{"compound": "Al1 Ga3 N4", "space_group": "Pm", "method": "HSE06", "remark": "with a line 93% as strong at 415 cm⁻¹", "position of the strongest Raman peak between 150 and 450 cm⁻¹ (HSE06) [cm^-1]": 160}
{"compound": "Al2 P1 Sb1", "space_group": "P-4m2", "system": "window: 150 450", "method": "HSE06", "position of the strongest Raman peak between 150 and 450 cm⁻¹ (HSE06) [cm^-1]": 375, "Raman scattering efficiency of the strongest peak in the 150–450 cm⁻¹ range (HSE06) [10⁻⁹ per cm and steradian]": 1545.7, "HSE06 Raman efficiency summed over all non-longitudinal modes between 150 and 450 cm⁻¹ [10⁻⁹ per cm and steradian]": 2317.4, "fraction of the full spectrum's integrated Raman intensity due to the strongest line from 150 to 450 cm⁻¹, calculated with HSE06 [%]": 66, "HSE06 maximum zone-center phonon frequency without the non-analytical term correction [cm^-1]": 389}
{"compound": "Ba1 Cu1 S3 Sc1", "space_group": "Cmcm", "method": "HSE06", "remark": "with a line 90% as strong at 237 cm⁻¹", "position of the strongest Raman peak between 150 and 450 cm⁻¹ (HSE06) [cm^-1]": 261}